Within optB86b-vdW, Mg$_{2}$VPN$_{4}$ (Fmm2) is found to have a near-Fermi-level density of states (DOS, window half-width ≈ 0.4 eV) of 0.353 states/eV per atom and a maximum local spin moment of 1.238 μ_B.